Benchmark for Y2Si4CN6 (P21/c)

Density. Calculations give 4.23 g/cm³ with DFT (r2SCAN). Measurements give 4.23 g/cm³ (X-ray density).